DFT results

Within DFT (r2SCAN), an O atom (bonded to 1 In, 1 Ga and 2 Zn; 3.14 Å from the defect) at an O vacancy holding one H (charge -1; as H on metal; the missing O was bonded to 1 In, 2 Ga and 1 Zn; nearest metals Zn at 1.8 Å, In at 2.2 Å, Ga at 2.4 Å, Ga at 3.1 Å and Zn at 3.4 Å) in amorphous In-Ga-Zn-O (In:Ga:Zn = 1:2:1) (remark: such values missed their lab check; a learned potential made the glass; it may ionize in a larger cell; metals trap two of the electrons, and in HSE06 such forms are almost never as stable as charge +1) is found to have a nuclear quadrupole coupling constant C_Q of ¹⁷O of 2.48 MHz and an EFG tensor asymmetry of 0.47.
An O atom (bonded to 3 In and 1 Ga at 1.84 to 2.55 Å) in a-InGaZnO4 model prepared by cooling at 3 K/ps (defect-free quenched configuration #7) was studied in HSE06 on r2SCAN geometries (remark: such values missed their lab check; a learned potential made the glass), where its nuclear quadrupole coupling constant C_Q of ¹⁷O equals 3.77 MHz.
Within DFT (r2SCAN), an O atom (bonded to 3 In and 1 Zn; 3.09 Å from the defect) at an O vacancy holding one H (charge -1; as H on metal; the missing O was bonded to 2 In and 1 Zn; nearest metals Ga at 1.1 Å, Zn at 1.8 Å, Zn at 2.0 Å, In at 3.3 Å and Zn at 3.4 Å) in amorphous In-Ga-Zn-O (In:Ga:Zn = 3:1:1) (remark: such values missed their lab check; a learned potential made the glass; it may ionize in a larger cell; metals trap two of the electrons, and in HSE06 such forms are almost never as stable as charge +1) is found to have a nuclear quadrupole coupling constant C_Q of ¹⁷O of 3.21 MHz and an EFG tensor asymmetry of 0.32.
An O atom (bonded to 3 Zn; 1.88 Å from the defect) at interstitial H (charge -1; as a hydroxyl; nearest metals Zn at 2.6 Å, Zn at 2.6 Å, Zn at 2.6 Å, Zn at 2.7 Å and Zn at 2.7 Å) in amorphous Ga-Zn oxide (Ga:Zn = 2:1) was studied in DFT (r2SCAN) (remark: such values missed their lab check; a learned potential made the glass; metals trap two of the electrons, and in HSE06 such forms are almost never as stable as charge +1; includes a lasting rearrangement of the glass), where its nuclear quadrupole coupling constant C_Q of ¹⁷O equals 2.25 MHz and its EFG tensor asymmetry equals 0.35.
Within HSE06 on r2SCAN geometries, an O atom (bonded to 1 In and 2 Ga at 1.86 to 2.22 Å) in amorphous In-Ga-Zn-O (In:Ga:Zn = 1:3:2) (defect-free quenched configuration #4) (remark: such values missed their lab check; a learned potential made the glass) is found to have a nuclear quadrupole coupling constant C_Q of ¹⁷O of 5.88 MHz.
Within DFT (r2SCAN), an O atom (bonded to 2 In and 1 Zn at 1.99 to 2.18 Å) in amorphous In-Zn-O with In:Zn = 1:2 (defect-free quenched configuration #1) (remark: such values missed their lab check; a learned potential made the glass) is found to have a nuclear quadrupole coupling constant C_Q of ¹⁷O of 3.81 MHz and an EFG tensor asymmetry of 0.08.
An O atom (bonded to 2 Ga and 1 Zn at 1.84 to 1.95 Å) in amorphous In-Ga-Zn oxide (In:Ga:Zn = 1:1:2) (defect-free, quenched sample 2) was studied in HSE06 on r2SCAN geometries (remark: such values missed their lab check; a learned potential made the glass), where its nuclear quadrupole coupling constant C_Q of ¹⁷O equals 5.19 MHz.
Within DFT (r2SCAN), an O atom (bonded to 1 In and 2 Ga at 1.83 to 2.05 Å) in amorphous In-Ga oxide (In:Ga = 1:1) (defect-free, quenched sample 4) (remark: such values missed their lab check; a learned potential made the glass) is found to have a nuclear quadrupole coupling constant C_Q of ¹⁷O of 5.86 MHz and an EFG tensor asymmetry of 0.15.
Within LAK on r2SCAN geometries, an O atom (bonded to 2 In, 1 Ga and 1 Zn; 3.34 Å from the defect) at interstitial H (charge -1; as a hydroxyl; nearest metals Zn at 2.3 Å, In at 2.5 Å, In at 2.6 Å, In at 2.6 Å and In at 2.8 Å) in amorphous In-Ga-Zn oxide (In:Ga:Zn = 4:1:1) (remark: such values missed their lab check; a learned potential made the glass; it may ionize in a larger cell; metals trap two of the electrons, and in HSE06 such forms are almost never as stable as charge +1) is found to have a nuclear quadrupole coupling constant C_Q of ¹⁷O of -2.07 MHz.
Within LAK on r2SCAN geometries, an O atom (bonded to 2 Ga and 2 Zn; 2.68 Å from the defect) at interstitial H (charge -1; as H on metal; nearest metals Zn at 1.6 Å, Zn at 1.8 Å, Ga at 2.8 Å, Ga at 2.9 Å and Ga at 3.1 Å) in amorphous Ga-Zn-O with Ga:Zn = 1:2 (remark: such values missed their lab check; a learned potential made the glass; usually not the lowest form at this charge) is found to have a nuclear quadrupole coupling constant C_Q of ¹⁷O of 2.47 MHz.
An O atom (bonded to 4 Zn at 1.89 to 2.09 Å) in amorphous In-Ga-Zn-O (In:Ga:Zn = 5:1:6) (defect-free quenched configuration #3) was studied in r2SCAN with semicore states (remark: such values missed their lab check; a learned potential made the glass), where its nuclear quadrupole coupling constant C_Q of ¹⁷O equals -2.81 MHz.
An O atom (bonded to 1 In and 2 Zn at 1.88 to 2.09 Å) in amorphous In-Ga-Zn oxide (In:Ga:Zn = 2:1:1) (defect-free, quenched sample 3) was studied in LAK on r2SCAN geometries (remark: such values missed their lab check; a learned potential made the glass), where its nuclear quadrupole coupling constant C_Q of ¹⁷O equals 3.81 MHz.
Within DFT (r2SCAN), an O atom (bonded to 1 Ga and 2 Zn at 1.79 to 1.97 Å) in amorphous Ga-Zn oxide (Ga:Zn = 1:5) (defect-free, quenched sample 2) (remark: such values missed their lab check; a learned potential made the glass) is found to have a nuclear quadrupole coupling constant C_Q of ¹⁷O of 4.05 MHz and an EFG tensor asymmetry of 0.65.
An O atom (bonded to 3 Ga; 2.65 Å from the defect) at an O vacancy holding one H (charge +1; as H on metal; the missing O was bonded to 3 Ga; nearest metals Ga at 1.9 Å, Ga at 2.1 Å, Ga at 2.3 Å, In at 3.0 Å and Ga at 3.4 Å) in amorphous In-Ga-O with In:Ga = 1:5 was studied in DFT (r2SCAN) (remark: such values missed their lab check; a learned potential made the glass), where its nuclear quadrupole coupling constant C_Q of ¹⁷O equals 5.60 MHz and its EFG tensor asymmetry equals 0.04.
Within LAK on r2SCAN geometries, an O atom (bonded to 3 In and 1 Zn; 3.11 Å from the defect) at an O vacancy holding one H (charge -1; as H on metal; the missing O was bonded to 2 In and 2 Zn; nearest metals In at 1.3 Å, In at 1.7 Å, In at 2.8 Å, Zn at 3.8 Å and Ga at 3.8 Å) in amorphous In-Ga-Zn oxide (In:Ga:Zn = 3:1:2) (remark: such values missed their lab check; a learned potential made the glass; metals trap two of the electrons, and in HSE06 such forms are almost never as stable as charge +1; the sign means little, as η is near 1) is found to have a nuclear quadrupole coupling constant C_Q of ¹⁷O of 1.71 MHz.
Within LAK on r2SCAN geometries, an O atom (bonded to 1 In and 3 Zn; 3.51 Å from the defect) at interstitial H (charge +1; as a hydroxyl; nearest metals Zn at 2.5 Å, Zn at 2.5 Å, Zn at 2.5 Å, Zn at 2.6 Å and Zn at 2.7 Å) in amorphous In-Zn oxide (In:Zn = 1:3) (remark: such values missed their lab check; a learned potential made the glass; the sign means little, as η is near 1) is found to have a nuclear quadrupole coupling constant C_Q of ¹⁷O of 1.55 MHz.
Within HSE06 on r2SCAN geometries, an O atom (bonded to 2 In and 2 Zn; 2.84 Å from the defect) at interstitial H (charge -1; as H on metal; nearest metals In at 1.8 Å, Zn at 2.3 Å, Zn at 2.6 Å, Zn at 2.7 Å and In at 3.2 Å) in amorphous In-Zn-O with In:Zn = 1:1 (remark: such values missed their lab check; a learned potential made the glass; usually not the lowest form at this charge) is found to have a nuclear quadrupole coupling constant C_Q of ¹⁷O of -2.49 MHz.
Within HSE06 on r2SCAN geometries, an O atom (bonded to 2 In, 1 Ga and 1 Zn at 1.90 to 2.36 Å) in amorphous In-Ga-Zn-O (In:Ga:Zn = 1:1:4) (defect-free quenched configuration #4) (remark: such values missed their lab check; a learned potential made the glass) is found to have a nuclear quadrupole coupling constant C_Q of ¹⁷O of -2.96 MHz.
Within DFT (r2SCAN), an O atom (bonded to 1 In, 1 Ga and 2 Zn; 3.24 Å from the defect) at interstitial H (charge -1; as H on metal; nearest metals Zn at 1.7 Å, Zn at 1.8 Å, Zn at 1.9 Å, In at 3.3 Å and In at 3.3 Å) in amorphous In-Ga-Zn-O (In:Ga:Zn = 5:1:3) (remark: such values missed their lab check; a learned potential made the glass; usually not the lowest form at this charge) is found to have a nuclear quadrupole coupling constant C_Q of ¹⁷O of -4.34 MHz and an EFG tensor asymmetry of 0.43.
Within DFT (r2SCAN), an O atom (bonded to 1 In and 3 Zn; 3.48 Å from the defect) at an O vacancy holding one H (charge -1; as H on metal; the missing O was bonded to 4 Zn; nearest metals Zn at 1.8 Å, Zn at 1.9 Å, Zn at 2.2 Å, Zn at 2.8 Å and Zn at 3.4 Å) in amorphous In-Zn-O with In:Zn = 1:5 (remark: such values missed their lab check; a learned potential made the glass; it may ionize in a larger cell; metals trap two of the electrons, and in HSE06 such forms are almost never as stable as charge +1) is found to have a nuclear quadrupole coupling constant C_Q of ¹⁷O of 0.94 MHz and an EFG tensor asymmetry of 0.82.
An O atom (bonded to 3 In and 1 Zn; 3.42 Å from the defect) at interstitial H (charge +1; as a hydroxyl; nearest metals In at 2.6 Å, In at 2.6 Å, Zn at 2.7 Å, Zn at 2.8 Å and Zn at 3.0 Å) in amorphous In-Zn-O with In:Zn = 2:1 was studied in DFT (r2SCAN) (remark: such values missed their lab check; a learned potential made the glass; includes a lasting rearrangement of the glass), where its nuclear quadrupole coupling constant C_Q of ¹⁷O equals -1.07 MHz and its EFG tensor asymmetry equals 0.52.
An O atom (bonded to 1 In, 2 Ga and 1 Zn; 3.85 Å from the defect) at interstitial H (charge +1; as a hydroxyl; nearest metals Zn at 2.5 Å, Zn at 2.6 Å, Ga at 2.7 Å, In at 2.7 Å and In at 2.9 Å) in amorphous In-Ga-Zn-O (In:Ga:Zn = 2:2:1) was studied in LAK on r2SCAN geometries (remark: such values missed their lab check; a learned potential made the glass), where its nuclear quadrupole coupling constant C_Q of ¹⁷O equals 1.29 MHz.